Simulation summary

[PBE0-D3(BJ)//ωB97X-D3(BJ)] gaseous CHFClI, name: chlorofluoroiodomethane (remark: not checked against measurements): adiabatic electron affinity (the anion is in loosely held pieces) = 1.40 eV
[r2SCAN-D4//ωB97X-D3(BJ)] gaseous Al2Cl6, name: aluminium trichloride dimer (remark: not checked against measurements): adiabatic electron affinity (the anion is rearranged) = 1.82 eV, anion vertical detachment energy (the anion is rearranged) = 4.80 eV
[ωB97M-V//ωB97X-D3(BJ)] gaseous TaH2F2, name: difluorodihydridotantalum (remark: not checked against measurements; a ground state's spin is unsure): adiabatic electron affinity = 0.70 eV, anion vertical detachment energy = 1.35 eV
[PBE0-D3(BJ)//ωB97X-D3(BJ)] gaseous ZrCpH, name: (cyclopentadienyl)hydridozirconium (remark: not checked against measurements; a ground state's spin is unsure): adiabatic electron affinity = 0.63 eV, anion vertical detachment energy = 0.63 eV
[ωB97M-V//ωB97X-D3(BJ)] gaseous (CH3)2SiHOSi(CH3)2 (remark: not checked against measurements): adiabatic electron affinity = 1.17 eV
[B2GP-PLYP-D3(BJ)//ωB97X-D3(BJ)] gaseous Zr(iPr)(OMe)3, name: isopropyltrimethoxozirconium (remark: not checked against measurements; the ion is at best metastable): adiabatic electron affinity = -0.51 eV, anion vertical detachment energy = 0.59 eV
[ωB97M-V//ωB97X-D3(BJ)] gaseous Ni(OH), name: hydroxonickel (remark: not checked against measurements; a ground state's spin is unsure): adiabatic electron affinity = 0.98 eV, anion vertical detachment energy = 1.05 eV
[CCSD(T)//ωB97X-D3(BJ)] gaseous PhOMe, name: anisole (remark: not checked against measurements; the ion is at best metastable): adiabatic electron affinity (the anion is in loosely held pieces) = -0.35 eV, anion vertical detachment energy (the anion is in loosely held pieces) = 2.49 eV